Simulation summary

Q: What does PW91 give for the (111) face of L12 PdCu3 (film thickness 4.3 Å) (remark: doubtful: it includes the strain energy of another functional's geometry)?
A: The surface energy is 1.62 J/m2.

Task: estimate the PET-OMat-S (machine-learned potential) result for the (100) face of orthorhombic VNbO4 (Imm2) (film thickness 6.0 Å).
Answer: surface energy 0.37 J/m2

Q: What does MACE-MPA-0 (machine-learned potential) give for the (010) face of alpha-TiO (C2/m) (film thickness 8.2 Å)?
A: The surface energy is 0.98 J/m2.

Task: estimate the GGA-PBE result for the (11-20) face of hexagonal CaHCl (P63/mmc) (film thickness 3.8 Å).
Answer: surface energy 0.34 J/m2

Task: estimate the GGA-PBEsol result for the (100) face of orthorhombic GaAlN2 (Pmn21) (film thickness 7.9 Å).
Answer: surface energy 2.15 J/m2

Task: estimate the r²SCAN result for the (10-11) face of rhombohedral Ir4Cd (R-3m) (film thickness 9.5 Å).
Answer: surface energy 2.17 J/m2

Task: estimate the GGA-PBEsol result for the (10-10) face of wurtzite AlN (film thickness 13.5 Å).
Answer: surface energy 2.33 J/m2

Q: What does GGA-PBE give for the (100) face of MnP-type PdGe (film thickness 8.8 Å)?
A: The surface energy is 1.24 J/m2.

Task: estimate the GGA-PBEsol result for the (010) face of monoclinic In3Sn (Cm) (film thickness 8.3 Å).
Answer: surface energy 0.26 J/m2

Task: estimate the GGA-PBE result for the (110) face of tetragonal TaAl (P4/mmm) (film thickness 7.9 Å) (remark: doubtful: it includes the strain energy of another functional's geometry).
Answer: surface energy 2.02 J/m2

Q: What does GGA-PBEsol give for the (11-20) surface of MgRuN2 (R3m) (8.2 Å film) (remark: doubtful: it includes the strain energy of another functional's geometry)?
A: The surface energy is 0.71 J/m2.

Task: estimate the GGA-PBEsol result for the (11-20) face of hexagonal TaNbN2 (P-6m2) (film thickness 4.4 Å) (remark: doubtful: it includes the strain energy of another functional's geometry).
Answer: surface energy 3.49 J/m2

Q: What does r2SCAN+rVV10 give for the (101) face of scheelite-type ZrSiO4 (film thickness 12.9 Å)?
A: The surface energy is 1.98 J/m2.

Task: estimate the GGA-PBE result for the (11-20) face of geikielite (MgTiO3) (film thickness 7.6 Å).
Answer: surface energy 1.22 J/m2

Task: estimate the GGA-PBEsol result for the (100) face of theta-Al2O3 (C2/m) (film thickness 5.8 Å) (remark: doubtful: it includes the strain energy of another functional's geometry).
Answer: surface energy 0.75 J/m2
Experiment gives Al2O3 (phase not stated) a mean surface energy of 0.9 J/m².

Task: estimate the r²SCAN result for the (11-20) face of trigonal Zn3SeTe2 (P3m1) (film thickness 4.3 Å).
Answer: surface energy 0.26 J/m2